{"formula": "rutile NbO2 (101)", "sg": "P42/mnm, #136", "xc": "r2SCAN+rVV10", "γ_surf [J/m2]": 1.27}
{"formula": "ordered Sn0.5Ge0.5O2", "sg": "I41/a, #88", "xc": "MPB, on r2SCAN with the gap of HSE06", "shortest wavelength with anomalous dispersion in a waveguide [nm]": 691}
{"formula": "Sc1 Se2 Tb1 (01-18)", "sg": "R-3m, #166", "xc": "DFT-r2SCAN", "WF [eV]": 2.55}
{"formula": "MoS2", "sg": "P63/mmc", "xc": "HSE06+D3", "calculated lowest direct bandgap [eV]": 2.31, "calculated electronic band gap Eg with SOC included [eV]": 1.29, "D_calc [g/cc]": 5.29, "formation energy with respect to competing phases [meV/atom]": 8, "measured": "density 4.9982 g/cm³ (molybdenite, 299 K, X-ray diffraction)"}
{"formula": "ordered Rb0.25K0.75TaO3", "sg": "Im-3m, #229", "xc": "DFT-r2SCAN", "formation energy per atom [eV atom⁻¹]": -2.90}
{"formula": "Hg3 Rb2 S2 Se2", "sg": "Pbcn, #60", "xc": "DFT-r2SCAN", "formation energy per atom [eV atom⁻¹]": -0.71}
{"formula": "normal spinel MgAl2O4", "xc": "DD-r2SCANH", "DD-r2SCANH minimum direct gap minus fundamental gap [eV]": 0.01}
{"formula": "GaCrVO4Br", "sg": "C2/m", "xc": "r2SCAN+U", "D_calc [g/cc]": 4.94, "formation energy with respect to competing phases [meV/atom]": 66}
{"formula": "N2 W1 Zn1", "sg": "P3m1, #156", "case": "temperature: 300, grain: 100", "xc": "DFT-HSE06", "highest principal lattice thermal conductivity at room temperature from the Peierls–Boltzmann equation with the HSE06 hybrid functional [W m⁻¹ K⁻¹]": 33.56, "Tr(κL)/3 of the isotope-pure crystal at room temperature from the phonon Boltzmann equation with HSE06 [W m⁻¹ K⁻¹]": 27.28, "relative weight of the four-phonon channel in the scattering of phonons that carry heat, from HSE06-based Boltzmann transport at room temperature [%]": 7.8, "thermal-conductivity-weighted median phonon mean free path at room temperature from HSE06 BTE calculations [nm]": 47.1, "κ_lat (a axis, 300 K, HSE06 BTE) [W m⁻¹ K⁻¹]": 33.56, "BTE-calculated LTC along the b axis at room temperature using HSE06 [W m⁻¹ K⁻¹]": 33.56}
{"formula": "As3 Ta1 W2", "sg": "P-6m2, #187", "xc": "r2SCAN, intrinsic part, bands filled at 300 K", "intrinsic spin Hall conductivity calculated with r²SCAN [ħ/e S/cm]": 83, "unconventional spin Hall conductivity (r²SCAN, spin polarisation along the spin flow) [ħ/e S/cm]": 22}
{"formula": "Ba1 Mg1 N3 Ta1", "sg": "C2/c, #15", "xc": "DFT-r2SCAN", "calculated Eg [eV]": 1.96}
{"formula": "AlCrZr12N16", "sg": "P4/mmm", "case": "(001) surface", "xc": "DFT-r2SCAN", "γ_surf [J/m2]": 1.45}
{"formula": "Re5 Ti2 W1 (01-15)", "sg": "R-3m, #166", "xc": "DFT-r2SCAN", "γ_surf [J/m2]": 3.43}
{"formula": "Al1 K1 Mg1 P2", "sg": "P3m1, #156", "case": "temperature: 300", "xc": "Boltzmann equation in r2SCAN", "lattice thermal conductivity (κxx + κyy + κzz)/3 at room temperature (r2SCAN, BTE) [W m⁻¹ K⁻¹]": 5.93, "smallest principal value of the lattice thermal conductivity tensor at room temperature calculated with the r²SCAN functional [W m⁻¹ K⁻¹]": 2.52, "κph anisotropy (most conductive over least conductive direction) at room temperature in r2SCAN": 3, "mode-averaged phonon linewidth normalized by frequency at room temperature with the r2SCAN meta-GGA [%]": 1.2, "r2SCAN BTE coherent share of κ_lat at room temperature [%]": 1.54}
{"formula": "Ba1 Cu2 O4", "sg": "Cmmm, #65", "case": "temperature: 300", "xc": "Boltzmann equation in r2SCAN", "lattice thermal conductivity (κxx + κyy + κzz)/3 at room temperature (r2SCAN, BTE) [W m⁻¹ K⁻¹]": 12.41, "κ_lat along the lowest-conductivity axis (T = 300 K, BTE, r²SCAN) [W m⁻¹ K⁻¹]": 4.26, "ratio of κL in the most conductive direction to that in the least conductive at room temperature (Boltzmann transport, r²SCAN)": 6.30, "mean relative spectral width of the phonon modes at room temperature from Boltzmann transport theory at the r²SCAN level [%]": 1.44, "r2SCAN BTE coherent share of κ_lat at room temperature [%]": 2.18}
{"formula": "As1 Hg1 P1", "sg": "P41212, #92", "xc": "r2SCAN+rVV10", "D_calc [g/cc]": 6.91, "formation energy with respect to competing phases [meV/atom]": 44, "atomisation energy per atom [eV atom⁻¹]": 2.41}